Computed values

Compound & Symmetry & System & Method & Volume [Å³ per atom] \\
\hline
Co6Mg3Al2Si & Immm & - & HSEsol & 11.4 \\
Ta$_2$Ir & I4/mmm & +1% uniaxial strain along [001] & MS2 & 16.5 \\